First-principles data

* Cu(001) on top of Ca-terminated CaZrO$_{3}$(010) (orthorhombic perovskite type): r²SCAN+rVV10 separation between the metal and substrate slabs 2.26 Å
* amorphous SiO2/largely crystalline HfO2 with an oxide layer of 75% Sc and 25% Mg: r²SCAN with HSE06's opening (remark: a learned potential made the glass) computed slab E$_{g}$ 4.926 eV
* W$_{3}$N/a-HfO$_{2}$: r2SCAN meta-GGA (remark: a learned potential made the glass) work function of the separated electrode 4.268 eV, work of separation W$_{sep}$ without relaxation 2.462 J/m²
* a-HfTiO$_{4}$–4H-SiC interface: r2SCAN meta-GGA (remark: a learned potential made the glass) insulator density 6.182 g/cc, electronic contribution to the insulator's dielectric constant 4.397
* a-La$_{0.7}$B$_{0.3}$O$_{1.09}$N$_{0.27}$–4H-SiC interface: dielectric-dependent PBE0 (remark: a learned potential made the glass) computed insulator band gap 4.403 eV
* Hf(0001) [P6$_{3}$/mmc] grown on GaN(111)A [F-43m]: r²SCAN+rVV10 minimum interfacial distance 2.03 Å, interface dipole (ID) -1.07 eV
* Ga$_{2}$AsP(110) covered by TiSi: r2SCAN meta-GGA interfacial energy γ 1.30 J/m²
* Nb$_{3}$Au(100) [Pm-3n] grown on P$_{2}$O$_{5}$(100) [Pnma]: r²SCAN+rVV10 minimum interfacial distance 2.27 Å, interface dipole (ID) 0.58 eV
* Ge in place of Al or Ga at the interface of AlAs on GaAs(001), 1.56×10¹⁴ per cm²: r2SCAN meta-GGA interfacial segregation energy relative to bulk GaAs -0.03 eV, interfacial segregation energy relative to bulk AlAs -0.01 eV, solute energy within AlAs referenced to that within GaAs -0.02 eV
* Pt(111) on top of Si$_{2}$N$_{2}$O(010) (sinoite type): r²SCAN+rVV10 separation between the metal and substrate slabs 1.94 Å
* Ni$_{2}$Si(001) [Pnma] grown on Ca$_{2}$Sn(100) [Pnma]: r²SCAN+rVV10 minimum interfacial distance 2.47 Å, interface dipole (ID) 2.43 eV
* PbTiO$_{3}$(100) [P4mm] grown on InGaSb$_{2}$(001) [P-4m2] [zincblende (100)]: r²SCAN+rVV10 with HSE06 band edges valence band discontinuity ΔE$_{v}$ (positive if higher in PbTiO$_{3}$) -2.81 eV, conduction band discontinuity ΔE$_{c}$ (positive if higher in PbTiO$_{3}$) -0.06 eV
* Sc substituting for Ti at the TiSi(111)/Si(001) interface, 1.12×10¹⁴ per cm²: HSE06 hybrid DFT (remark: an idealized interface; the same calculation in r2SCAN failed its lab check) n-type SBH 0.54 eV, Schottky barrier height for holes 0.61 eV
* InGaP$_{2}$(001) covered by Gd: r2SCAN meta-GGA interfacial energy γ -3.91 J/m²
* NbC(100) [Fm-3m] grown on Li$_{2}$O(111) [Fm-3m]: r²SCAN+rVV10 (remark: this method failed a lab check: work of separation) work of separation (WoS) 0.60 J/m²
* Sc$_{3}$Mo/a-SiO$_{2}$: r²SCAN with HSE06 band edges (remark: a learned potential made the glass; doubtful) barrier height Φ$_{Bp}$ 5.975 eV
* crystalline TiW/a-Al$_{2}$O$_{3}$: r2SCAN meta-GGA (remark: a learned potential made the glass) work function of the separated electrode 4.522 eV, work of separation W$_{sep}$ without relaxation 3.854 J/m²
* SiO$_{2}$(001) [P4$_{1}$2$_{1}$2] grown on Ba$_{2}$HfS$_{4}$(001) [I4/mmm]: r²SCAN+rVV10 with HSE06 band edges valence band discontinuity ΔE$_{v}$ (positive if higher in SiO$_{2}$) -2.56 eV, conduction band discontinuity ΔE$_{c}$ (positive if higher in SiO$_{2}$) 3.37 eV
* Rh(001) on top of CaO(001) (rock salt type): r²SCAN+rVV10 with HSE06 band edges barrier height Φ$_{Bn}$ 2.72 eV
* In$_{x}$Ga$_{1-x}$As (x = 0.9375)–In$_{0.6875}$Ga$_{0.3125}$As$_{0.625}$Sb$_{0.375}$ heterointerface on a (001) GaSb substrate: HSE06 with spin–orbit coupling conduction band discontinuity ΔE$_{c}$ (positive if higher in In$_{0.6875}$Ga$_{0.3125}$As$_{0.625}$Sb$_{0.375}$) 0.222 eV, valence band discontinuity ΔE$_{v}$ (positive if higher in In$_{0.9375}$Ga$_{0.0625}$As) -0.302 eV, computed band gap E$_{g}$ of In$_{0.9375}$Ga$_{0.0625}$As 0.241 eV, computed band gap E$_{g}$ of In$_{0.6875}$Ga$_{0.3125}$As$_{0.625}$Sb$_{0.375}$ 0.160 eV
* Hf3Si2 on AlAs(110): r²SCAN with HSE06 band edges (remark: this method failed a lab check: a barrier's change between two contacts on one III–V crystal; this method failed a lab check: a barrier's change between two nitrides or other such compounds on Si or Ge) barrier height Φ$_{Bn}$ 0.70 eV, barrier height Φ$_{Bp}$ 1.29 eV
* Pm-3m RbCaF3(100) on P4/nmm SrTiN2(001): r²SCAN+rVV10 work of separation (WoS) 0.85 J/m², minimum interfacial distance 2.47 Å, interface dipole (ID) -0.37 eV
* Si(111) covered by ZrSi: r²SCAN with HSE06 band edges (remark: this method failed its lab check) barrier height Φ$_{Bn}$ 0.26 eV, barrier height Φ$_{Bp}$ 0.85 eV
* P-3m1 CaMg2N2(10-11) on P-1 CaGe2O5(100): r²SCAN+rVV10 work of separation (WoS) 2.08 J/m², minimum interfacial distance 1.79 Å, interface dipole (ID) -2.40 eV